| formula | space group | case | functional | remark | result |
|---|---|---|---|---|---|
| SnFe4Zr2C | P4/mmm, #123 | - | rSCAN | doubtful | N(E) within ~0.2 eV of EF 0.091 states/eV per atom |
| ZnPtSi | P-62m, #189 | at a pressure of 3 GPa | DFT (PBEsol) | - | N(E) within ~0.2 eV of EF 0.279 states/eV per atom |
| Mn5Co3N2 | Pmm2 | - | AM05 | doubtful | N(E) within ~0.2 eV of EF 0.768 states/eV per atom; spin polarization ratio near the Fermi energy 29.30 %; largest local spin magnetic moment μ_spin 3.259 μB |
| GeSi3C6 | Cm, #8 | biaxial ε∥ = +2%, (001) plane | PBEsol+D3 | - | N(E) within ~0.2 eV of EF 0.154 states/eV per atom |